Simulation summary

monoclinic Ga2O3, Va_O–Li_Ga complex, on the O site with 3 Ga neighbours at a mean 1.91 Å and the Ga site with 6 O neighbours at a mean 2.00 Å, net spin 1 μB at charge -1 and 0 μB at charge -2, in a metastable form at charge -2 by DFT (r2SCAN) (remark: one charge is never the lowest (negative U); such values missed their lab check) → E(q = -1, Req of q = -2) − E(q = -1, Req of q = -1) 1.65 eV, Huang–Rhys factor for lattice relaxation after the charge-state change -2 → -1, evaluated in charge state -1 60, effective vibrational energy ħΩ of the charge -1 state along the -1/-2 configuration coordinate 24 meV, E(q = -2, Req of q = -1) − E(q = -2, Req of q = -2) 1.16 eV, Huang–Rhys factor for lattice relaxation after the charge-state change -1 → -2, evaluated in charge state -2 42, effective vibrational energy ħΩ of the charge -2 state along the -1/-2 configuration coordinate 23 meV
zinc-blende SiGe [F-43m, cubic], Ag_Si center, an ordered alloy, net spin 2 μB at charge +1 and 1 μB at charge 0 by HISS (remark: the spin is unsure; from an extrapolated curve; such barriers missed their lab check, and real ones can be far lower) → hole capture barrier Eb (classical, CCD, initial charge state q = 0) 0.12 eV
InMe3 adsorbed on GaAs(100)-(2×2), ending in As-S pairs, coverage 0.78 per nm², reacted: split into InC2H6 (on As and S) and CH3 (on As), 1 In-C bond opened by RPBE-D3//r²SCAN+rVV10 (remark: not checked against measurements; other products may be lower) → reactive adsorption energy E_ads vs. gas-phase adsorbate (more negative = stronger binding) -1.61 eV
adsorbed O3 on a GaN(0001) surface with H on 75% of the top Ga atoms, coverage 0.95 per nm², intact by r²SCAN+rVV10 (remark: the gap nearly closes, so it's sensitive to the cell and method; the slab has an unscreened polarization field; at best metastable, as a reacted form is lower in r2SCAN+rVV10; a bond of the surface opens) → shortest O_ads–Ga_surf bond distance 1.97 angstrom, largest change in O–O bond distance upon adsorption 0.092 angstrom